Computed values

| Formula | Symmetry | System | Method | Result |
|---|---|---|---|---|
| tetragonal Hg₂SiS₄ | No. 121 | - | DFT (PBEsol) | total (electronic + ionic) dielectric constant 16 |
| monoclinic C₃H₃BrN₂O₃ | No. 11 | biaxial ε∥ = -1%, (001) plane | HISS | calculated lowest direct bandgap 4.650 eV |
| monoclinic CrRuFe₂P₄ | No. 6 | - | LAK | net magnetic moment μ 0.3 μ_B/atom |
| cubic CaCoZn₃ | No. 221 | cell parameters taken from BaCoZn₃ | DFT (PBEsol) | near-Fermi-level density of states (DOS, window half-width ≈ 0.2 eV) 0.470 states/eV per atom; largest local spin magnetic moment μ_spin 0.000 μ_B |